Calculated properties

We ran r2SCAN+rVV10 on amorphous As39Ge26S35 (remark: a learned potential made the glass; this method failed its lab check; its conductivities tend to be low) and found that its Allen-Feldman thermal conductivity (600 K) is 0.204 W/(m K).
We ran r2SCAN+rVV10 on 60.2SnO2-32.3SiO2-7.5In2O3 glass (mol%) (remark: a learned potential made the glass; this method failed its lab check; its conductivities tend to be low) and found that its Allen-Feldman thermal conductivity (600 K) is 0.734 W/(m K).
When As13Se48Te39 glass is calculated with r2SCAN+rVV10 (remark: a learned potential made the glass; this method failed its lab check; its conductivities tend to be low), the Allen-Feldman thermal conductivity (600 K) is 0.144 W/(m K).
When 74HfO2-26SrO glass (mol%) is calculated with r2SCAN+rVV10 (remark: a learned potential made the glass; this method failed its lab check; its conductivities tend to be low), the Allen-Feldman thermal conductivity (600 K) is 0.845 W/(m K).
When Ge27As19Te54 glass is calculated with r2SCAN+rVV10 (remark: a learned potential made the glass; this method failed its lab check; its conductivities tend to be low), the Allen-Feldman thermal conductivity (600 K) is 0.135 W/(m K).
When Sb45Ge19S36 glass is calculated with r2SCAN+rVV10 (remark: a learned potential made the glass; this method failed its lab check; its conductivities tend to be low), the Allen-Feldman thermal conductivity (100 K) is 0.142 W/(m K), the Allen-Feldman thermal conductivity (150 K) is 0.151 W/(m K), the Allen-Feldman thermal conductivity (200 K) is 0.155 W/(m K), the Allen-Feldman thermal conductivity (250 K) is 0.157 W/(m K), the Allen-Feldman thermal conductivity (400 K) is 0.159 W/(m K) and the Allen-Feldman thermal conductivity (500 K) is 0.160 W/(m K).
We ran r2SCAN+rVV10 on 69.3ZnO-22.2In2O3-8.5Al2O3 glass (mol%) (remark: a learned potential made the glass; this method failed its lab check; its conductivities tend to be low) and found that its Allen-Feldman thermal conductivity (600 K) is 0.831 W/(m K).
When amorphous Ta40Ba31Ti17Ge12 oxide is calculated with r2SCAN+rVV10 (remark: a learned potential made the glass; this method failed its lab check; its conductivities tend to be low), the Allen-Feldman thermal conductivity (100 K) is 0.317 W/(m K), the Allen-Feldman thermal conductivity (150 K) is 0.408 W/(m K), the Allen-Feldman thermal conductivity (200 K) is 0.474 W/(m K), the Allen-Feldman thermal conductivity (250 K) is 0.522 W/(m K), the Allen-Feldman thermal conductivity (400 K) is 0.603 W/(m K) and the Allen-Feldman thermal conductivity (500 K) is 0.630 W/(m K).